First-principles data

Calculations on the point defect Oᵢ in RuTi (space group Pm3̄m) (under 1 bar each of H2O and H2, if no compound forms) with PBEsol on rescaled r²SCAN geometries (remark: not checked against measurements) yield a log10 of the oxygen solubility (atoms per host atom) at 100 °C of -14.4, a log10 of the oxygen solubility (atoms per host atom) at 400 °C of -8.8 and a log10 of the oxygen solubility (atoms per host atom) at 800 °C of -6.0.